Simulation summary

* CrCo5 (P4/mmm): MS-B86bl theoretical band gap Eg 0.00 eV
* Ba2Ag2SO3 (Fmmm): HSE06 hybrid DFT aggregate shear-wave velocity VS 2.313 km/s, θD from elastic constants 287.0 K